compound  symmetry  system  functional  remark  result
WSi  P4/nmm  (101) surface, 11.0 Å film  r²SCAN  -  density of states within about 0.2 eV of the Fermi level 0.305 states/eV per atom
L12 VPd₃  -  yttrium-on-palladium substitution, 1 out of 24  HSE  doubtful: the cells may be in different spin or electronic states, so their differences needn't come from the stated change  density of states within about 0.4 eV of the Fermi level 0.294 states/eV per atom; spin polarisation near the Fermi level 30.92 %
wurtzite-derived zinc silicon nitride  -  antimony-on-zinc substitution, 1 out of 8  GGA-PBEsol  -  substitution energy 5.11 eV
Pt2 S10 Sn3  P3̄m1  neutral native tin interstitial, 45-atom simulation cell  HSE06+D3(BJ)  -  calculated widest gap near the Fermi level 0.327 eV; calculated gap between filled and empty levels 0.000 eV
GeSi7C7Sn  P3m1  Al substituting for Si (site 4 of 7), 1 in 21  r2SCAN+D3(BJ)  -  substitution energy -1.62 eV
Co1 Si2 Ti3(100) surface  Pnnm  12.6 Å thick film  AM05  -  net magnetic moment 0.12 μB per atom
Cu1 Mg3 Sr1  P2₁/m  neutral missing copper atom, 60 atoms per supercell, pure elements as reference  PET-OMat-S (machine-learned potential)  -  formation energy 0.51 eV
Si2 Ti2 V1  P4/mbm  -  mBEEF  -  volume 14.4 Å³ per atom
Ag1 Au3 Mg2 Sr2 Zn2  C2  -  optB88-vdW  doubtful: it includes the strain energy of another functional's geometry  energy of mixing from SrMgAg2Zn and SrMgAu2Zn in the Imm2 structure -10.9 meV/atom
Al1 Nb1 Rh2  P4/mmm  -  r²SCAN  -  lattice constant a 2.888 Å; lattice constant c 6.925 Å; density 9.367 g/cm³; mean distance to the nearest neighbour 2.623 Å; shortest distance between two atoms 2.566 Å
Cu1 Ni3 Y2(101̄0) surface  P6₃/mmc  8.8 Å thick film  HSE  -  work function 2.98 eV
LaH2I  P-3m1  -  N12-SX  -  calculated band gap 2.99 eV
rock-salt tantalum(IV) carbide  Fm3̄m  -  HISS  -  density of states within about 0.4 eV of the Fermi level 0.231 states/eV per atom
Al1 Au1 Hf1  P6̄m2  -  SCAN  doubtful  density of states within about 0.4 eV of the Fermi level 0.464 states/eV per atom
Mn1 Pt2 Sc1  P4/mmm  -  r²SCAN  -  lattice constant a 4.118 Å; lattice constant c 3.743 Å
In2Al5GaB2P10  Cm  -  GGA-PBEsol  doubtful: the gap is so narrow that the bands may be inverted  hole mass (harmonic mean over directions) 0.300 m_e